| compound | symmetry | system | functional | remark | static dielectric constant ε0 |
|---|---|---|---|---|---|
| Y2AlGaW2O12 | P-3 | on the lattice of Sc2AlGaW2O12 | GGA-PBEsol | - | 17.1 |
| KLaS2 | R-3m | -1.5% uniaxial strain along [1-100] | GGA-PBEsol | - | 12.5 |
| ScAsS3Se | P1 | - | GGA-PBEsol | doubtful | 18.3 |
| PbBiO2F | P2_1/m | - | r²SCAN | - | 27.1 |